compound	symmetry	system	functional	remark	result
amorphous GaZnO_x (Ga/Zn = 5/1)	-	O atom (bonded to 2 Ga and 1 Zn; 3.93 Å from the defect) at interstitial H (charge -1; as a hydroxyl; nearest metals Ga at 2.5 Å, Zn at 2.6 Å, Ga at 2.7 Å, Zn at 2.8 Å and Ga at 3.0 Å)	r2SCAN	such values missed their lab check; a learned potential made the glass; metals trap two of the electrons	electric quadrupole coupling constant C_Q of the O-17 nucleus 3.94 MHz; quadrupolar asymmetry 0.85
clean Al(111)	-	ordered monolayer of the phosphonic acid C11H25O4P (R-PO(OH)2 → RPO3H* + ½ H2, R = 11-hydroxyundecyl), 4.84 molecules per nm², 1 per cell	rev-vdW-DF2	this kind of calculation missed its lab check; such changes were mostly too negative; a thicker slab binds a little more weakly; its size may be too small, as electrons can leak through the layer	overlayer-induced change in work function ΔW -2.48 eV
reaction MoH2Cp2* → MoH2(Cp)* + (Cp)* on Mo(110) precovered with 1.7 (Cp) per nm²	-	1.75 nm² cell	optB88-vdW//rev-vdW-DF2	the same calculation in rev-vdW-DF2 missed its lab check on clean surfaces' barriers	transition-state level on the energy profile, with the gas-phase reactant as zero -3.73 eV
inward diffusion of O at the C49-TiSi$_{2}$(021) surface terminated by Si	-	axes a < c < b, 1.2 O atoms/nm², from its most stable site up to 2.37 Å deep to that 2.37 to 4.73 Å deep	r2SCAN+rVV10 + harmonic transition-state theory on rescaled rev-vdW-DF2 geometries and vibrations	not checked against measurements; the real surface would probably be partly covered by its own adatoms; metastable, as a structure with a displaced host atom lies lower	lg(k/s⁻¹) at 200 °C 0.4; lg(k/s⁻¹) at 300 °C 2.6; lg(k/s⁻¹) at 400 °C 4.2
the gas-phase dissociative electron attachment e⁻ + Y(vinyl)3 → Y(vinyl)2⁻ + C2H3	-	-	CCSD(T)//ωB97X-D3(BJ)	not checked against measurements	reaction threshold energy from thermochemistry at 0 K 2.64 eV
4H-SiC	P6$_{3}$mc	scandium replacing silicon adjacent to a vacant silicon site (Sc$_{\mathrm{Si}}$–Vac$_{\mathrm{Si}}$), on the hexagonal site of Si and the quasi-cubic site of Si, net spin 3 μB at charge -2 and 2 μB at charge -3	DD-r2SCAN	the same atoms are lower as another defect; the spin is unsure; the pair isn't bound at some charges	mass-weighted displacement ΔQ between charge states -2 and -3 1.58 amu^½ Å; maximum ionic displacement between the -2 and -3 charge states 0.19 Å
Ni(111) at a terrace loading of 1.2 F/nm²	-	etch step *Ni + *F → NiF(g) (the Ni is an adatom, and takes F from the terrace), 0.83 nm² cell	RPBE//r2SCAN+rVV10	not checked against measurements; the open-shell product is less sure	reaction energy including product desorption 2.17 eV; desorption energy (E$_{des}$) of the gas-phase product 2.43 eV
monoclinic HfO$_{2}$	-	lutetium replacing hafnium adjacent to niobium replacing hafnium (Lu$_{\mathrm{Hf}}$–Nb$_{\mathrm{Hf}}$), charge +1, spin 1/2, about C1 symmetry, nucleus: O with 3 Hf at 2.06 to 2.16 Å, 2.65 Å from the atom with the most spin	r2SCAN on HSE06 geometries	in a test radical the isotropic part was over 25% off the all-electron value	isotropic hyperfine interaction with the oxygen-17 nucleus -15.7 MHz; ¹⁷O anisotropic hfi parameter (A∥ − a)/2 -15.2 MHz
single C atom adsorbed on monolayer 1T-HfS$_{2}$	-	-	r2SCAN+rVV10	this method missed its lab check on barriers; the adatom is metastable, as it's lower once it enters or rearranges the surface; it may sink or react before it hops; assumes that the spin changes freely along the path	activation energy for adatom hopping along the easiest direction 1.682 eV
first transition state in the aqueous cleavage of the Ge-Ge bond of GeH(OH)2-GeH3 (a cluster model of germanium) by OH⁻ with N(CH3)4⁺	-	3 further explicit waters, etchant at 1 mol/L, its parts already together, associative path; at this point: Ge-O forms and 2 H transfers	ωB97M-V/SMD//B3LYP-D4	-	Wiberg bond order between the central Ge and the leaving Ge 0.94; charge of the central Ge in Knizia's intrinsic atomic orbital scheme 1.02 e; charge of the departing Ge atom in the intrinsic atomic orbital basis 0.24 e; Ge-O Wiberg bond order (forming bond) 0.21
CoSi$_{2}$	Fm-3m	fluorine interstitial (F$_{\mathrm{i}}$), most stable site, F next to 2 Si, host Co displaced off the lattice sites, F taken from F2 gas	r2SCAN	not checked against measurements	solution energy E$_{sol}$ excluding zero-point energy -0.72 eV; heat of solution with zero-point correction -0.71 eV
amorphous InGaZnO_x (In/Ga/Zn molar ratio 10/1/1)	-	Zn atom (bonded to 4 O; 3.42 Å from the defect) at an O vacancy holding one H (charge -1; as H on metal; the missing O was bonded to 4 In; nearest metals In at 2.0 Å, In at 2.0 Å, In at 2.5 Å, In at 2.5 Å and Zn at 3.4 Å)	LAK on r2SCAN geometries	such values missed their lab check; a learned potential made the glass; it may ionize in a larger cell; metals trap two of the electrons, and in HSE06 such forms are almost never as stable as charge +1; the sign means little, as η is near 1	QCC C_Q for Zn-67 14.7 MHz
first transition state in the aqueous cleavage of the Si-H bond of SiH(OH)2-H by OH⁻	-	3 further explicit waters, etchant at 1 mol/L, associative path; at this point: Si-O forms	ωB97M-V/SMD//B3LYP-D4	-	Wiberg index of the scissile Si–H bond to the leaving group 0.84; charge of the central Si in Knizia's intrinsic atomic orbital scheme 1.36 e; charge of the departing H atom in the intrinsic atomic orbital basis -0.24 e; Si-O Wiberg bond order (forming bond) 0.17
amorphous InGaZnO_x (In/Ga/Zn molar ratio 1/3/2)	-	Ga atom (bonded to 4 O; 3.70 Å from the defect) at an O vacancy with one H 2.6 Å away (charge -1; as H on metal; the missing O was bonded to 1 Ga and 3 Zn; the metals nearest to the vacant site are Ga at 1.5 Å, Zn at 1.7 Å, Zn at 1.8 Å, Zn at 3.0 Å and Ga at 3.3 Å)	HSE06 on r2SCAN geometries	such values missed their lab check; a learned potential made the glass; metals trap two of the electrons, and in HSE06 such forms are almost never as stable as charge +1	⁷¹Ga C_Q -18.7 MHz
Al on Ga's site with added H near the interface of amorphous Al2O3 on β-Ga2O3(-201)	-	0.5 Å into the β-Ga2O3 from interface 1	r2SCAN	one site in one model; not checked against measurements	binding energy (positive if bound) relative to interstitial H 4.3 Å into the β-Ga2O3 (Fermi level at the VBM of β-Ga2O3) 0.19 eV; binding energy (positive if bound) relative to interstitial H 4.3 Å into the β-Ga2O3 (Fermi level at mid-gap of β-Ga2O3) 0.19 eV; binding energy (positive if bound) relative to interstitial H 4.3 Å into the β-Ga2O3 (Fermi level at the CBM of β-Ga2O3) 0.19 eV
amorphous InGaO_x (In/Ga = 1/2)	-	Ga atom (bonded to 5 O; 3.56 Å from the defect) at an O vacancy (charge 0; the missing O was bonded to 1 In and 2 Ga; nearest metals Ga at 1.5 Å, In at 1.9 Å, Ga at 2.4 Å, In at 3.2 Å and Ga at 3.6 Å)	HSE06 on r2SCAN geometries	such values missed their lab check; a learned potential made the glass	⁷¹Ga C_Q -12.6 MHz